When SnCdS2 (P3m1) (on the lattice of SnHgS2) is calculated with r²SCAN (remark: doubtful), the average Fermi velocity is 3.696 10⁵ m/s.

We ran rev-vdW-DF2 on SrZrPd2 (P4/mmm) (-1.5% biaxial strain in the (001) plane, other dimensions held) (remark: doubtful) and found that its average Fermi velocity is 4.049 10⁵ m/s.

When Y2IrIn (P4/mmm) is calculated with BLYP (remark: doubtful), the average Fermi velocity is 3.489 10⁵ m/s.

We ran optB88-vdW on Li2In (I4/mmm) (on the lattice of Mg2In) (remark: doubtful) and found that its average Fermi velocity is 9.073 10⁵ m/s.

We ran WC+SOC on Ca2Au (I4/mmm) (on the lattice of Ca2Rh) and found that its average Fermi velocity is 4.488 10⁵ m/s.

When TiS (P63/mmc) (-0.8% biaxial strain in the (10-10) plane) is calculated with GGA-PBEsol, the average Fermi velocity is 2.815 10⁵ m/s, the E_strained − E_unstrained is 1.615 meV atom⁻¹ and the direction-averaged in-plane stress σip (positive for tension) is -2.333 GPa.

We ran optB88-vdW on LaIr (R-3m) (remark: doubtful) and found that its average Fermi velocity is 2.202 10⁵ m/s.

We ran AM05 on InGaTe2 (P4/mmm) (at a pressure of 3 GPa) (remark: doubtful) and found that its average Fermi velocity is 8.175 10⁵ m/s.